With PET-OMat-S (machine-learned potential), we obtain for In4P3Sb in R3m a lowest optical phonon at the zone centre (negative if imaginary) of 18.87 cm⁻¹.